DFT results

compound, space group, system, theory, remark, result
ordered Hf0.5Zr0.5SSe, P-3m1, -, PBE+D3(BJ), -, calculated electronic gap between occupied and empty levels 0.087 eV
magnesium germanium nitride, P3m1, under -0.5% of biaxial strain in the (0001) plane (on the ordered crystal's own axes), hybrid DFT (HSE06), -, calculated electronic gap between occupied and empty levels 1.310 eV
indium arsenide, -, -, AM05, -, calculated electronic gap between occupied and empty levels 0.000 eV
AlIn3NSb3, R3m, under +1.2% of biaxial strain in the (0001) plane (on the ordered crystal's own axes), DFT (LDA), -, calculated electronic gap between occupied and empty levels 0.000 eV
SnGe7, Cm, "Si substituting for Ge (site 7 of 7), 1 in 28", hybrid DFT (HSE06), -, calculated electronic gap between occupied and empty levels 0.108 eV
boron nitride, -, "Si-for-B substitution in a sheet, 1 in 16", hybrid DFT (HSE06), -, calculated electronic gap between occupied and empty levels 2.859 eV; net μ_spin per cell 1 μB; largest local spin magnetic moment μ_spin 0.256 μB
ordered GeS0.5Se0.5, R3m, "Cu-for-Ge substitution (site 1 of 2), 12.5% Cu", MS2, -, calculated electronic gap between occupied and empty levels 0.000 eV
Ti2Si3C5, P3m1, "neutral Li in an interstitial position, 30-atom cell", DFT-PBE, -, calculated electronic gap between occupied and empty levels 0.000 eV
ordered Sn0.5Ge0.5, P3m1, "Pb-for-Sn substitution, 1 in 18", HSE03, "doubtful: the step to a band edge, which was taken from another method's bands, may not hold here", calculated electronic gap between occupied and empty levels 0.000 eV
Cd2HgTe3, I-4m2, "Bi-for-Te substitution (next to 4 Cd), 1 in 15", WC, -, calculated electronic gap between occupied and empty levels 0.000 eV
Ge2Y2Te5, P-3m1, "neutral vacancy on the Te sublattice (next to 3 Ge and 3 Y), 36-atom cell", HSE06@PBE, -, calculated electronic gap between occupied and empty levels 1.068 eV
HfZrSnSe6, P3m1, "Sb-for-Se substitution (site 1 of 6), 1 in 24", hybrid DFT (HSE06), "doubtful: the step to a band edge, which was taken from another method's bands, may not hold here", calculated electronic gap between occupied and empty levels 0.000 eV
wurtzite cadmium oxide, -, "neutral interstitial Cd, 36-atom cell", optB88-vdW, -, calculated electronic gap between occupied and empty levels 0.000 eV
LaPtSb, F-43m, -, SCAN, -, calculated electronic gap between occupied and empty levels 0.017 eV
SrInSn, P6_3/mmc, "Hg-for-In substitution, 8.33% Hg", DFT (r2SCAN), -, calculated electronic gap between occupied and empty levels 0.000 eV
corundum-type indium oxide, R-3c, "Sn-for-In substitution, 1 in 12", DFT-PBE, -, calculated electronic gap between occupied and empty levels 0.000 eV
ordered In0.5Al0.5Sb, P-4m2, "Se-for-Sb substitution, 1 in 16", DFT-PBE, -, calculated electronic gap between occupied and empty levels 0.000 eV
MgCdHgTe3, P3m1, "Ga-for-Mg substitution, 1 in 4", DFT-PBEsol, "doubtful: the moment doesn't fit the electron count, so bands are partly filled on this k-mesh", calculated electronic gap between occupied and empty levels 0.000 eV
Si3CGe2, P3m1, "Sb substituting for Si (site 5 of 6), 16.7% Sb", DFT (r2SCAN), -, calculated electronic gap between occupied and empty levels 0.000 eV
ordered In0.5Ga0.5Se, P-3m1, "neutral H in an interstitial position, 32-atom cell", HSE03, -, calculated electronic gap between occupied and empty levels 0.000 eV
ordered In0.625Ga0.375N, P-4, "neutral vacancy on the In sublattice (site 4 of 4), 32-atom cell", PBE+D3, -, calculated electronic gap between occupied and empty levels 0.000 eV
ordered W0.5Mo0.5Se1.75Te0.25, P3m1, "neutral vacancy on the W sublattice (next to 6 Se), 36-atom cell", PBE+D3(BJ), -, calculated electronic gap between occupied and empty levels 0.000 eV
ordered InAs0.5Sb0.5, P3m1, "Zn-for-In substitution (next to 3 As and 1 Sb), 25% Zn", MS2, -, calculated electronic gap between occupied and empty levels 0.000 eV
RuAl2, Fddd, -, DFT-PBEsol, -, calculated electronic gap between occupied and empty levels 0.077 eV